With r2SCAN+rVV10, we obtain for Be1 Se1 in P4₂/mnm an atomic volume of 17.8 Å³/atom.
With DFT (r2SCAN), we obtain for Hf32 N32 O15 in P1 a ρ of 10.49 g/cm³, a decomposition energy ΔE_d (compound minus competing phases) of 35 meV per atom and a cohesive energy (E_coh) of 7.46 eV/atom.